Calculated properties

According to r2SCAN, lanthanum-site europium in triclinic NaLaS2O8 [No. 2] (1/4 substitution) has a substitution energy E_sub of 2.04 eV.
According to WC, the (110) surface of La2AgCu [P4/mmm] (7.9 Å film) has a density of states N(E) averaged over approximately E_F ± 0.2 eV of 1.214 states/eV per atom.
According to PBEsol, the (110) surface plane of monoclinic Hf3Se4 [No. 12] (13.7 Å thin film) has a surface energy σ of 0.92 J m-2.
According to HSE06, the (111) surface of K2NiF6 [Fm-3m] (14.0 Å film) has an electron affinity of 4.97 eV.
According to HSE06, Hf2Ti3CN4 [I4mm] has a calculated energy band gap of 0.00 eV.
According to GAM, the (001) surface of La4Zn2O [I4/mmm] (21.8 Å film) (remark: doubtful: it includes the strain energy of another functional's geometry) has a surface energy σ of 0.51 J m-2.
At the SG4 level, the (100) surface of Ti3MoIr2 [Cmmm] (6.5 Å film) shows a work function of 4.55 eV.
At the HISS level, the (101) surface of Pd3Al [I4/mcm] (8.9 Å film) shows a work function of 4.71 eV.